| formula | space group | system | theory | magnetic moment [μB per atom] | observed |
|---|---|---|---|---|---|
| Cu2CdGeO4 | P-3m1 | on the lattice of Cu2PbGeO4 | r²SCAN | 0.1 | - |
| Na2FeCdAs2 | P-4m2 | spins alternating (110) planes | PBEsol | 0.0 | - |
| Co3Ni4Cu3 | P3m1 | - | vdW-DF | 0.7 | - |
| MnFeCo2 | P4mm | uniaxial strain ε = -1% along [100] | r²SCAN | 2.2 | - |
| β-H2CoO2 | - | (0001) plane strained biaxially by +1.6% | optB88-vdW | 0.6 | - |
| Y3FeGa10 | Pmmm | - | PBE | 0.0 | - |
| Li2MnF4 | Cmmm | -1% biaxial strain in the (001) plane | PBE+U | 0.7 | - |
| VWSSe3 | P3m1 | (0001) plane strained biaxially by +2% | PBE | 0.1 | - |
| TaCo2 | Fd-3m | - | WC | 0.0 | - |
| RhNi2Fe3 | P3m1 | - | PBE | 1.7 | - |
| MnNi3O4 | P2/m | (001) plane strained biaxially by +2% | r²SCAN | 0.0 | - |
| WReS2Se2 | P-6m2 | at 6 GPa | PBE+D3(BJ) | 0.1 | - |
| NiPt | R-3m | +4.5% shear, axes [0001] and [11-20] | PBEsol | 0.5 | unstrained NiPt (disordered, Fm-3m): saturation moment per atom 0.25 μB (disordered, vibrating sample magnetometer) |
| MnFe | Pm-3m | - | LDA | 1.5 | - |
| Sr5Fe2WO10 | I4/mmm | - | r²SCAN | 0.0 | - |
| Mn2Ir4HgGe | R-3m | - | PBEsol | 1.0 | - |